formula  case  functional  remark  result
sulfur substituting for nitrogen at the 180-degree domain wall on (11-20) in wurtzite AlN  armchair inversion domain boundary, supercell charge +1, wall cross-section 107 Å² per defect, wall advancing without bending  r2SCAN on r2SCAN+rVV10 geometries  not checked against measurements  barrier for the same area of wall without the defect 2.048 eV
amorphous Si<sub>2</sub>N<sub>2</sub>O surface with 1.7 NH<sub>2</sub>/nm², 3.4 OH/nm² and 3.4 NH/nm²  etch step (*NH)2(*O)Si(OH) + HF(g) → (*NH)2(*O)SiF + H2O(g) (HF replacing OH), Si site, starting coordination 2 O (1.62, 1.66 Å) + 2 N (1.70, 1.73 Å), rupture of the 1.62 Å bond, lateral cell area 1.18 nm²  r2SCAN+rVV10  not checked against measurements; its edge-sharing tetrahedra may be unusually reactive; one patch of a glass that a learned potential made; one site of one small amorphous model; the surface is metastable, as it has a lower form  reaction energy (from the separated reactants to the separated products) -0.28 eV; reaction energy (from the separated reactants to the adsorbed products, before desorption) -0.73 eV; desorption energy of the gaseous product 0.45 eV